First-principles data

hexagonal La2O3 [P-3m1], F_O, charge 0, spin 1/2, on the O site with 6 La at a mean 2.73 Å, about C3v symmetry, nucleus: La with 7 O at 2.31 to 2.76 Å, 3.97 Å from the atom with the most spin, mean of 3 alike by DD-PBE0 on HSE06 geometries (remark: hardly checked against measurements for such a metal; this charge is never the stable one; the defect's images may have set the spin's place; the orbital term is left out, and may be large; the isotropic part lacks core polarization) → isotropic ¹³⁹La hyperfine coupling a 14.5 MHz, axial ¹³⁹La hyperfine coupling b (A∥ = a + 2b) 0.29 MHz